[r²SCAN ΔSCF on r²SCAN+rVV10 geometries] clean m-HfO2(-111), N atom (in C2H6N; bonded to 2 C, and to Hf of the surface) of the adsorbed product of the step Sn(NMe2)4 → Sn(NMe2)3* + NMe2*, areal coverage of 0.76 per square nanometer (remark: not checked against measurements; the product may have lower forms): N 1s core-level shift relative to N bonded to 2 C and Sn in gas-phase Sn(NMe2)4 = -1.25 eV, initial-state contribution to the N 1s core-level shift relative to N bonded to 2 C and Sn in gas-phase Sn(NMe2)4 = -0.24 eV, final-state (screening) part of the N 1s shift relative to N bonded to 2 C and Sn in gaseous Sn(NMe2)4 = -1.01 eV